With r²SCAN, we obtain for TiMnRuIr [F-43m] a ħω_p of 3.84 eV, a r.m.s. Fermi speed of 2.98 ×10⁵ m/s and a product of electrical resistivity ρ and carrier mean free path λ of 11.6 ×10⁻¹⁶ Ω m².

Calculations on tetragonal PdRuY$_{2}$ [P4/mmm] with r²SCAN yield a ħω_p of 4.77 eV, a r.m.s. Fermi speed of 6.09 ×10⁵ m/s, a product of electrical resistivity ρ and carrier mean free path λ of 14.2 ×10⁻¹⁶ Ω m², a lowest Drude plasma frequency of 4.66 eV, a largest principal plasma frequency of 4.98 eV and a resistivity–mean free path product along the best axis of 14.0 ×10⁻¹⁶ Ω m².

With r²SCAN, we obtain for Mg3Cu2Ga3 [Cmcm] a ħω_p of 5.41 eV, a r.m.s. Fermi speed of 7.93 ×10⁵ m/s, a product of electrical resistivity ρ and carrier mean free path λ of 14.3 ×10⁻¹⁶ Ω m², a lowest Drude plasma frequency of 4.74 eV, a largest principal plasma frequency of 6.49 eV and a resistivity–mean free path product along the best axis of 10.6 ×10⁻¹⁶ Ω m².

Calculations on tetragonal Al$_{2}$YZn$_{9}$ [I4$_{1}$/amd] with r²SCAN yield a ħω_p of 3.71 eV, a r.m.s. Fermi speed of 6.06 ×10⁵ m/s, a product of electrical resistivity ρ and carrier mean free path λ of 23.2 ×10⁻¹⁶ Ω m², a lowest Drude plasma frequency of 3.23 eV, a largest principal plasma frequency of 4.52 eV and a resistivity–mean free path product along the best axis of 16.5 ×10⁻¹⁶ Ω m².

Calculations on monoclinic Ga$_{3}$NiSc$_{2}$ [Cm] with r²SCAN yield a ħω_p of 3.34 eV, a r.m.s. Fermi speed of 3.90 ×10⁵ m/s, a product of electrical resistivity ρ and carrier mean free path λ of 18.5 ×10⁻¹⁶ Ω m², a lowest Drude plasma frequency of 3.02 eV, a largest principal plasma frequency of 3.57 eV and a resistivity–mean free path product along the best axis of 16.0 ×10⁻¹⁶ Ω m².

With r²SCAN, we obtain for cubic GaMg$_{3}$Rh$_{2}$ [Fd$\bar{3}$m] a ħω_p of 2.97 eV, a r.m.s. Fermi speed of 4.08 ×10⁵ m/s and a product of electrical resistivity ρ and carrier mean free path λ of 25.0 ×10⁻¹⁶ Ω m².

Calculations on Pd5Pt6Ga [Immm] with r²SCAN yield a ħω_p of 4.52 eV, a r.m.s. Fermi speed of 3.03 ×10⁵ m/s, a product of electrical resistivity ρ and carrier mean free path λ of 8.84 ×10⁻¹⁶ Ω m², a lowest Drude plasma frequency of 4.18 eV, a largest principal plasma frequency of 4.86 eV and a resistivity–mean free path product along the best axis of 7.84 ×10⁻¹⁶ Ω m².

Calculations on tetragonal ordered Zr$_{0.5}$Ti$_{1.5}$Cu [P4mm] with r²SCAN yield a ħω_p of 2.99 eV, a r.m.s. Fermi speed of 3.34 ×10⁵ m/s, a product of electrical resistivity ρ and carrier mean free path λ of 19.6 ×10⁻¹⁶ Ω m², a lowest Drude plasma frequency of 2.22 eV, a largest principal plasma frequency of 3.32 eV and a resistivity–mean free path product along the best axis of 16.1 ×10⁻¹⁶ Ω m².